Calculated properties

wurtzite GaN (P63mc), Mg on Ga's site, charge 0, spin 1/2, about C1 symmetry, nucleus: Ga with 4 N at 1.91 to 1.96 Å, 3.8 Å from the atom with the most spin, mean of 2 alike | HSE (remark: may not be the lowest state of this charge; the cell is far too small for this state) | nuclear quadrupole coupling constant (NQCC) of gallium-69: -11.4 MHz | η_EFG: 0.27 | ∫(ρ↑ − ρ↓) dV over the atom's Voronoi cell: -0.001 electrons | l = 0 projected spin population in the atom's PAW sphere: -0.001 electrons | d contribution to the site's PAW-sphere spin magnetisation: 0.002 electrons